Calculated properties

HfZrO4 (Pc), F on O's site next to Ta on Hf's site, polar orthorhombic phase, Hf and Zr in alternate (001) planes, charge -1, spin 1/2, on the O site with 2 Hf and 2 Zr at a mean 2.19 Å, about C1 symmetry, nucleus: O with 1 Hf at 2.09 Å, 1 Ta at 2.09 Å and 1 Zr at 2.13 Å, 2.09 Å from the atom with the most spin | DFT-HSE06 (remark: this charge is never the stable one) | principal ¹⁷O hyperfine value (smallest in size) -3.11 MHz | principal ¹⁷O hyperfine value (middle in size) -3.54 MHz | principal ¹⁷O hyperfine value (largest in size) -21.1 MHz | core-polarization part of the isotropic ¹⁷O hyperfine coupling 3.00 MHz
non-crystalline In-Ga oxide of metal composition In:Ga = 2:1, O atom (bonded to 3 In and 1 Ga; 2.75 Å from the defect) at an O vacancy (charge +2; the missing O was bonded to 4 In; nearest metals In at 2.3 Å, In at 2.4 Å, In at 2.5 Å, In at 2.8 Å and In at 3.0 Å) | LAK on r2SCAN geometries (remark: such values missed their lab check; a learned potential made the glass) | quadrupole coupling C_Q of ¹⁷O -2.67 MHz
YAl3N4 (Cm), Cd on Al's site, an ordered alloy, on the 2a site with 4 N neighbours at a mean 1.96 Å, with the pure elements as reservoirs | DFT-HSE06 (remark: not checked against measurements) | formation energy with Fermi level in mid gap 3.44 eV | most stable charge with Fermi level in mid gap -1 e | formation energy with Fermi level at valence band top (charge 0) 4.66 eV | formation energy with Fermi level at valence band top (charge -1) 5.30 eV
theta-aluminum(III) oxide, Ga–vacancy defect pair (Ga(Al)–V(O)), charge +1, spin 1/2, on the Al site with 4 O at a mean 1.77 Å and the O site with 3 Al at a mean 1.83 Å, about Cs symmetry, nucleus: O with 3 Al at 1.75 to 1.89 Å, 3.12 Å from the atom with the most spin, mean of 2 alike | DFT-HSE06 (remark: this charge is never the stable one) | principal ¹⁷O hyperfine value (smallest in size) -6.73 MHz | principal ¹⁷O hyperfine value (middle in size) -6.82 MHz | principal ¹⁷O hyperfine value (largest in size) -14.6 MHz | core-polarization part of the isotropic ¹⁷O hyperfine coupling 1.87 MHz
sinoite (disilicon dinitride oxide), substitutional Sc impurity at the Si site (Sc(Si)), most stable geometry for each charge state | DFT-HSE06 (remark: the supercell may bias an open shell's anisotropy; not checked against measurements) | slope of the formation energy with tensile biaxial strain in the (001) plane (charge 0) -197 meV/% | slope of the formation energy with tensile strain under uniaxial stress along [100] (charge 0) -127 meV/%
inverse spinel dizinc stannate (P4_122, No. 91), substitutional Pd impurity at the Sn site (Pd(Sn)) | DFT-HSE06 | distance from the Pd atom to its nearest neighbour, O (charge +2) 1.98 Å | displacement of the Pd atom from the lattice site (charge +2) 0.15 Å | distance from the Pd atom to its nearest neighbour, O (charge +1) 1.96 Å | displacement of the Pd atom from the lattice site (charge +1) 0.07 Å | distance from the Pd atom to its nearest neighbour, O (charge 0) 1.98 Å | displacement of the Pd atom from the lattice site (charge 0) 0.06 Å
MoF6 adsorbate on a clean MgO(100) substrate, molecular adsorption, coverage 0.71 nm⁻² | r2SCAN+rVV10 (remark: a bond of the surface opens) | shortest bond from adsorbate F to surface Mg 2.04 Å | shortest bond from adsorbate Mo to surface O 1.92 Å | largest change in Mo-F bond length on adsorption 0.109 Å
hafnium metal (P6_3/mmc, No. 194), vanadium diffusion via vacancies, substitutional on the Hf site, paired with V_Hf | DFT-r2SCAN | magnetic moment of V (in the lowest state) 2.33 μB | relaxation volume (in the lowest state) -13.8 Å³ | shortest V-Hf distance (in the lowest state) 3.01 Å
HfO2 (Pca21), Ta on Hf's site, charge -2, spin 1/2, about C1 symmetry, nucleus: O with 4 Hf at 2.13 to 2.25 Å, 3.67 Å from the atom with the most spin | DFT-HSE06 (remark: this charge is never the stable one; the electron may be partly the host's own) | isotropic ¹⁷O hyperfine coupling a -5.14 MHz | axial ¹⁷O hyperfine coupling b (A∥ = a + 2b) -1.38 MHz | quadrupole coupling eQVzz/h of ¹⁷O -1.57 MHz | field-gradient asymmetry η 0.31 | net spin on the atom (in its Voronoi cell) 0.019 electrons | net s spin on the atom (in its PAW sphere) 0.001 electrons
(101)-oriented alpha-cristobalite SiO2 with 4.9 Q3 Si-OH surface sites per nm², band of the Si-O stretch of OH bonded to Si (mixed with the bend of OH bonded to Si; motion of the slab's own bonds; the 3rd highest in wavenumber of 3 such; one mode per cell) at the reacting site after the step O-HfBr3* + H → O-HfBr2* + HBr (earlier: HfBr4 binds at O-H and loses Br as HBr), simulation cell of 1.6 nm² | r2SCAN+rVV10 (remark: not checked against measurements; the product may have lower forms; less sure, as it couples to atoms that were held) | infrared intensity (per cell, field normal to the surface) 22 km/mol
bixbyite diindium trioxide (Ia-3, No. 206), Al–Mg defect pair (Al(In)–Mg(In)), charge 0, spin 1/2, on the In site with 6 O at a mean 2.18 Å and the In site with 6 O at a mean 2.19 Å, about C1 symmetry, nucleus: Mg with 5 O at 2.01 to 2.28 Å, part of the defect, 2.6 Å from the atom with the most spin | r2SCAN on HSE06 geometries (remark: a lower, rearranged state exists; the isotropic part lacks core polarization) | isotropic ²⁵Mg hyperfine coupling a 2.96 MHz | axial ²⁵Mg hyperfine coupling b (A∥ = a + 2b) -0.11 MHz
Cu(acac)2 adsorbed on Al-terminated θ-CuAl2(001) precovered with 3.8 CH3 per nm², 1.83 nm² cell, acac: acetylacetonate | r2SCAN+rVV10//rev-vdW-DF2 (remark: the same calculation in rev-vdW-DF2 missed its lab check on clean surfaces; the surface itself rearranges; an adsorbed state may be short-lived; it may split as it lands; the search may have missed a lower arrangement of the layer; the clean surface was searched harder than the layer) | change in adsorption energy from the clean surface (positive if weaker) -0.15 eV
Ru54Mo36N10 (amorphous), structure obtained by quenching the liquid | DFT-PBEsol (remark: a learned potential made the glass) | shortest distance from N to the nearest N 2.54 Å | shortest distance from N to the nearest Mo 1.96 Å | shortest distance from N to the nearest Ru 1.96 Å | shortest distance from Mo to the nearest Mo 2.52 Å | shortest distance from Mo to the nearest Ru 2.36 Å | shortest distance from Ru to the nearest Ru 2.43 Å
surface reaction Si2H6(ads) → 2 SiH3(ads) on Si-terminated C54-TiSi2(111) with 1.7 C6H6 per nm² coadsorbed, A = 1.82 nm² | harmonic transition-state theory on rev-vdW-DF2 (remark: this method missed its lab check on clean surfaces' barriers; an adsorbed state may be short-lived; it may split as it lands; the saddle is mainly another motion than the bond's breaking; further bonds break past the saddle) | log10 of the forward rate constant in s⁻¹ (200 °C) 10.7 | log10 of the forward rate constant in s⁻¹ (300 °C) 10.9 | log10 of the forward rate constant in s⁻¹ (400 °C) 11.0
γ-InSe (R3m) with 2 at.% of the In sublattice occupied by Cd (3.4×10^20 cm^-3), 3D bulk layered phase, charge-neutral ordered dopants, site bonded to 3 Se and 1 In, upper half of its layer along z, undoped r2SCAN+rVV10 cell, 3m dopant site, no spin-orbit | r2SCAN on r2SCAN+rVV10 geometries (remark: not checked against measurements; another form is close in energy, and other methods may prefer it) | shift of the valence band edge on doping (aligned at the host's cores) 0.049 eV | spectral weight kept by the valence band edge 97 % | share of the valence band edge on Cd 1.3 % | shift of the conduction band edge on doping (aligned at the host's cores) 0.040 eV | spectral weight kept by the conduction band edge 99 % | share of the conduction band edge on Cd 0.5 %
InGaZnO4 (R3m) with W on 6.25% of the Ga sites (7.7×10²⁰ cm⁻³), crystal with Ga and Zn in separate layers, periodic array of neutral dopants, at the undoped r2SCAN lattice, site symmetry 3m, no spin-orbit coupling | TASK on r2SCAN geometries (remark: not checked against measurements; another form is close in energy, and other methods may prefer it) | dopant scattering potential for electrons (rms matrix element times cell volume, between states 0.60 Å⁻¹ apart and 1.09 eV from the band edge) 45 eV Å³
stepped silicon (001)-(2×1) surface, rebonded SB edge structure, all other surface sites capped by H, reaction SbH3(g) → SbH2* + H* (dissociative adsorption) at the two atoms of the upper terrace's last dimer (bare Si and bare Si), surface supercell of 4.73 nm² | transition-state theory on HSE06-D3(BJ)//r2SCAN+rVV10 (remark: r2SCAN+rVV10 missed its lab check on barriers; a barrierless path may exist; a lower path may exist) | log10 of the rate of crossing the barrier in s⁻¹ (from the gas at 1 Torr, per free site, 600 °C) 4.5 | log10 of the rate of crossing the barrier in s⁻¹ (from the gas at 1 Torr, per free site, 800 °C) 4.2 | log10 of the rate of crossing the barrier in s⁻¹ (from the gas at 1 Torr, per free site, 1000 °C) 4.1 | log10 of the rate constant of crossing the barrier in s⁻¹ (from the adsorbed state, 400 °C) 12.2 | log10 of the rate constant of crossing the barrier in s⁻¹ (from the adsorbed state, 600 °C) 12.3 | log10 of the rate constant of crossing the barrier in s⁻¹ (from the adsorbed state, 800 °C) 12.4
solid Ni(C14H14) (C14H14 has SMILES C(=CCc1cc[cH-]c1)Cc1cc[cH-]c1), molecular solid crystallizing in P21/c, primitive cell containing 8 formula units | rev-vdW-DF2 | density 1.548 g/cm³ | lattice constant along the unique axis 14.773 Å
amorphous In2O3 with an amorphous HfO2 overlayer, O atom (bonded to 1 H at 1.00 Å, 1 Hf at 2.22 Å and 2 In at 2.31 to 2.35 Å; bonded to the added H; 0.7 Å into the amorphous In2O3 from the interface) at interstitial H (charge +1; 1.0 Å into the amorphous In2O3 from the interface) in a stack | r2SCAN ΔSCF on HSE06 geometries (remark: atoms' shifts narrowly missed their lab check; one small model of the interface) | core-level O 1s binding-energy shift (relative to the mean line inside the amorphous In2O3 without the defect) 1.46 eV
amorphous In-Ga-Zn oxide (In:Ga:Zn = 2:1:3), Zn atom (bonded to 4 O; to 5 O without the defect; 2.65 Å from the defect) at interstitial H (charge -1; as a hydroxyl; nearest metals Zn at 2.3 Å, In at 2.5 Å, Zn at 2.6 Å, In at 2.8 Å and In at 2.8 Å) | DFT-r2SCAN (remark: not checked against measurements; a learned potential made the glass; it may ionize in a larger cell; metals trap two of the electrons, and in HSE06 such forms are almost never as stable as charge +1; without the cell's charged background, about 0.2 eV higher per unit of positive charge; with the core hole its sign may differ) | initial-state Zn 1s binding-energy shift (relative to its element's mean in the defect-free film) 0.17 eV | initial-state Zn 1s binding-energy shift (relative to the same atom without the defect) 0.45 eV
CO adsorbate on β-phase Si3N4(0001) with 6.0 Si-H and 6.0 NH nm⁻², molecular adsorption, coverage 0.67 nm⁻² | ωB97M-V//r2SCAN+rVV10 (remark: not checked against measurements) | adsorption energy (negative if bound) -0.15 eV
diffusion of the pair of substitutional Cl and a vacancy on Ni sites along the Σ9 (221)[1-10] symmetric tilt grain boundary in CsCl-type NiAl | DFT-r2SCAN (remark: not checked against measurements; the defect's lowest form includes an antisite, and might come apart; a path might leave an antisite behind; a lower path may exist) | migration barrier (along [1-10]) 2.58 eV | migration barrier (along [11-4]) 2.97 eV | migration barrier in the easiest direction minus the bulk's -0.45 eV | migration barrier in the easiest direction minus the bulk's, plus the segregation energy -2.04 eV
solid Ti(C13H19)2 (C13H19 has SMILES C=C(C)[CH-]C1=CCC2CC1C2(C)C), molecular solid, space group P212121, 8 formula units in the primitive cell | rev-vdW-DF2 | mean Ti-C bond length 2.261 Å | shortest intermolecular H-H contact 2.00 Å | shortest intermolecular C-H contact 2.63 Å | shortest intermolecular C-C contact 3.42 Å
initially bare Nb(110), after adsorbing 6.5 O per nm², reaction O(g) → O(surface), 0.92 nm² cell | RPBE//r2SCAN+rVV10 (remark: r2SCAN+rVV10 missed its lab check) | mean reaction energy (from zero up to this coverage) -7.30 eV
near-surface diffusion of atomic O into the Ru(10-11) slab, O overlayer of areal density 15.1 nm⁻² (10 atoms per cell), most weakly held atom penetrating from its optimal site on the surface to its optimal site no more than 2.15 Å beneath it, remainder left adsorbed | r2SCAN+rVV10 + harmonic transition-state theory on rescaled rev-vdW-DF2 geometries and vibrations (remark: not checked against measurements; a lower route may have been missed; the highest saddle may be that of a move along the surface) | log10 of the rate constant in s⁻¹ (200 °C) -10.0 | log10 of the rate constant in s⁻¹ (300 °C) -6.0 | log10 of the rate constant in s⁻¹ (400 °C) -3.2
ferroelectric lithium metatantalate, substitutional Ag impurity at the Ta site (Ag(Ta)) | DD-RSH-CAM (remark: less sure for a partly filled d or f shell; the carriers may be the host's own; a charge may not be stable) | transition level above valence band (+4/+3) 2.02 eV | transition level below conduction band (+4/+3) 4.52 eV
gaseous Ga(NHMe), name: (methylamido)gallium | binary-encounter-Bethe (BEB) theory on Hartree-Fock orbitals with an ωB97M-V threshold (remark: not checked against measurements) | total electron-impact ionization cross section at 10 eV 0.565 Å² | total electron-impact ionization cross section at 12 eV 1.33 Å² | total electron-impact ionization cross section at 15 eV 2.37 Å²
amorphous Al3O3N, one triplet O2 molecule, at one cell's lowest site, centred 2.15 Å from the nearest atom of the undisturbed glass, closest contact O to Al 1.95 Å | r2SCAN on r2SCAN+rVV10 geometries (remark: not checked against measurements; a learned potential made the glass; bonds of the glass change; the search can miss sites where the gas takes an electron or reacts; the gas is partly an ion, which semilocal DFT favours; some of the gas's spin passes to the glass) | solution energy (from the free gas, negative if bound) 1.31 eV
clean Ge(001)-(2×1) surface, reaction Si2H6(g) → Si2H5* + H* (dissociative adsorption; Si2H5 goes to the Ge atom and H to the B atom) at the two atoms of one dimer (bare Ge and bare B), surface supercell of 2.56 nm² | RPBE//r2SCAN+rVV10 (remark: not checked against measurements; one fragment hasn't reached its own site; other bonds change too) | reaction energy (from the separated reactants to the product) 0.08 eV
non-crystalline In-Zn oxide of metal composition In:Zn = 1:2, O atom (bonded to 1 In and 3 Zn; 2.78 Å from the defect) at an O vacancy holding two H (charge 0; as two H on metals; the missing O was bonded to 2 In and 2 Zn; nearest metals Zn at 1.9 Å, In at 2.4 Å, Zn at 2.6 Å, In at 2.8 Å and Zn at 3.0 Å) | HSE06 on r2SCAN geometries (remark: such values missed their lab check; a learned potential made the glass) | quadrupole coupling C_Q of ¹⁷O 1.51 MHz
gaseous Ga(MeCp), name: (methylcyclopentadienyl)gallium | G0W0@ωB97X-D3(BJ)//ωB97X-D3(BJ) | binding energy of occupied level 1 (counted from the highest, with levels of like energy grouped) 8.5 eV
gas-phase ligand-exchange reaction CrO2Cl2 + SiH(CH3)3 → CrH(O)2Cl + SiCl(CH3)3 | r2SCAN-D4//ωB97X-D3(BJ) (remark: not checked against measurements; a species has a lower, rearranged form) | reaction enthalpy at 298 K -6.5 kJ/mol